Simulation summary

RPBE + transition-state theory with a kT/h prefactor predicts that a threefold-coordinated C atom (Si_3≡C•) near the interface of SiO₂ on polar 4H-SiC faces (0.8 Å into the 4H-SiC from interface 2, the C face, (000-1), of 4H-SiC against SiO2, total charge 0, reaction: C-H + H2O → C-OH + H2) (remark: one path at one site in one model; not checked against measurements) has a decadic logarithm of the ZPVE-corrected rate constant of the reverse reaction in s⁻¹ at 125 °C of -35.2 and a decadic logarithm of the ZPVE-corrected rate constant of the reverse reaction in s⁻¹ at 400 °C of -15.3. rev-vdW-DF2 predicts that a 0°-aligned InSe bilayer with one layer shifting laterally from AbbA BccB to AbbA CaaC registry (+1% in-plane biaxial strain, sites labeled bottom to top, uppercase for anions and lowercase for cations) (remark: not checked against measurements) has an in-plane lattice constant held at that of the equally strained single layer of 4.075 Å, a change in the electrostatic potential offset (upper vacuum plateau minus lower) of 7.5 mV, a switchable vertical polarization in 2D (half the absolute difference in areal dipole density between the two states) of 0.033 pC/m, a monolayer C11^2D of 48.7 N/m and a monolayer C12^2D of 12.1 N/m. rev-vdW-DF2 predicts that the reaction Sc(Me-amd)3(g) + 3/2 [AlH(CH3)2]2(g) → Al3Sc(s) + 3 CH3CHNCH3(g) + 3/2 C2H4(g) + 3 HCN(g) + 3 H2(g) + 3 CH4(g) (Me-amd: N,N'-dimethylacetamidinate) (remark: this method missed its lab check, putting depositions too far uphill) has a reaction energy without zero-point or thermal corrections of 8.60 eV, a thermodynamic driving force as ΔG of reaction at 200 °C, each gas at 1 bar of 0.97 eV, a thermodynamic driving force as ΔG of reaction at 300 °C, each gas at 1 bar of -0.45 eV and a thermodynamic driving force as ΔG of reaction at 400 °C, each gas at 1 bar of -1.85 eV. PBE0-D3(BJ)//ωB97X-D3(BJ) gives the gas-phase dissociative electron attachment e⁻ + MgCl(NH2) → Mg(NH2)⁻ + Cl (remark: not checked against measurements) a 0 K thermochemical limit for the reaction of 3.72 eV. LAK ΔSCF on r²SCAN geometries gives an In atom (with a share of the trapped electrons; neighbours O at 2.14, 2.23 and 2.25 Å; nearest metal Zn at 2.67 Å; 2.87 Å from the defect) at an O vacancy holding one H (charge -1; as H on metal; the missing O was bonded to 1 In, 1 Ga and 1 Zn; nearest metals Zn at 1.8 Å, In at 2.4 Å, Ga at 2.8 Å, In at 2.9 Å and Zn at 3.0 Å) in amorphous InGaZnO4 of low density (5.53 g/cm³) (remark: not checked against measurements; a learned potential made the glass; metals trap two of the electrons, and in HSE06 such forms are almost never as stable as charge +1; includes a lasting rearrangement of the glass; without the cell's charged background, about 0.2 eV higher per unit of positive charge) an In 3d core-level shift (CLS) from the mean In binding energy in the pristine film of -0.54 eV. r²SCAN+rVV10 predicts that wurtzite ZnO with Mg on 16.7% of the cation sites (stress-free, one quasi-random Zn40Mg8O48 cell) has a mass density of 5.285 g/cm3, an effective polar phonon frequency perpendicular to the c axis of 423 cm^-1 and an effective IR-active phonon frequency for E ∥ c of 395 cm^-1. rev-vdW-DF2//r²SCAN+rVV10 predicts that the removal of one surface atom as Ir(g) on bare Ir(111) following sulfur adsorption, 1.3 × 10¹⁴ cm⁻² S added (0.76 nm² surface cell) (remark: not checked against measurements; an upper bound) has a lowest-energy removal cost among the sites examined, any ligands taken off the surface of 9.69 eV. HSE06 on r²SCAN+rVV10 geometries gives a t-Hf₀.₅Zr₀.₅O₂ (110) slab in vacuum (P42/nmc, 2 cation layers) (indices based on a 3.6 × 3.6 × 5.2 Å unit cell, layered Hf/Zr ordering, 2 adsorbed H₂O per face, 26 Å² surface cell) (remark: the same calculation in r2SCAN+rVV10 missed its lab check) an E_surf (mean of both faces, relative to the crystal and free H2O at 0 K) of -0.12 J/m². RPBE//rev-vdW-DF2 gives the MoO(CH₃)/Mo(110) adsorption system (remark: the same calculation in rev-vdW-DF2 missed its lab check) an energy of formation from Mo(s), CH₄(g), H₂O(g) and H₂(g) of 0.28 eV. B3LYP-D4/C-PCM predicts that the third intermediate in the aqueous cleavage of the Si-Si bond of SiF-Si at a corner of a ten-atom cage cut from silicon and capped with H, as on a (111) face (a cluster model of silicon) by F⁻ (3 further explicit waters, etchant at 1 mol/L, associative path; at this point: with the bond broken and a new group on the center) has a r(Si–Si_leaving) of 4.301 Å, a d(Si–O) of the new bond of 1.977 Å and a ∠(new bond, bond to LG) of 45 deg. HSE06+D3(BJ) predicts that a Se vacancy near the interface of amorphous HfO2 on monolayer WSe2 (1.6 Å into the monolayer WSe2 from interface 2, at a site bonded to 3 W) (remark: one site in one model; this method missed its lab check) has a thermodynamic transition level ε(-1/-2) relative to the valence band maximum of amorphous HfO₂ of 4.02 eV and a conduction band minimum of amorphous HfO₂ minus the (-1/-2) charge transition level of 1.54 eV. ωB97X-D3(BJ) predicts that gaseous Rh(CH2CHCH2)2(CH3) has an electric dipole moment of 0.27 D. DFT-r2SCAN gives a-InGaZnO (In:Ga:Zn = 10:1:1) with one O atom replaced by N (charge state 0, bond lengths N–Ga 1.89 and 1.89 Å, N–Zn 1.91 Å) (remark: a learned potential made the glass) an atoms-in-molecules (AIM) charge on that nitrogen atom of -1.17 e. DFT-HSE06 predicts that the Ti_C defect in cubic carbon (C) in Fd3̄m, no. 227 (most stable geometry for each charge state) has an algebraically smallest eigenvalue of P_ij, the elastic dipole tensor, in the +1 charge state with E_F at the valence-band edge (positive if the crystal expands) of 14.7 eV, a P_2 (principal elastic dipole components ordered P_1 ≤ P_2 ≤ P_3, positive = expansive), q = +1, E_F = E_VBM of 37.8 eV and an elastic dipole tensor, max. principal value (q = +1, E_F at VBM, > 0 for expansion) of 45.4 eV. DFT-PBEsol predicts that the Cd_Al defect in wurtzite aluminum nitride (q = -1) (remark: from a small supercell, whose images affect the defect strongly) has a Cd-N bond length (3 nearest N atoms) of 2.15 Å, a Cd–N stretching force constant for the 3 nearest N neighbors of 8.1 eV/Å², a Cd–N distance (4th nearest N atom) of 2.18 Å and a Cd–N stretching force constant for the 4th nearest N atom of 6.6 eV/Å². DFT-r2SCAN predicts that Sc- and Ta-codoped o-HfO₂ (Pca2₁), Sc at 12.5% and Ta at 12.5% of the cation sublattice (mechanically free, single Hf₂₄Sc₄Ta₄O₆₄ SQS, monodomain, long axis as 1, polarization as 3, sign of P taken from the fluorite reference) (remark: not checked against measurements) has a stiffness tensor element c11 of 356 GPa, a stiffness tensor element c22 of 404 GPa, a stiffness tensor element c33 of 399 GPa, a stiffness tensor element c23 of 127 GPa, a stiffness tensor element c13 of 97 GPa and a stiffness tensor element c12 of 133 GPa.